Pr2FeRuSi2 (space group P-4m2, tetragonal)
functional: r2SCAN
remark: 4f levels left out
calculated band gap: 0.00 eV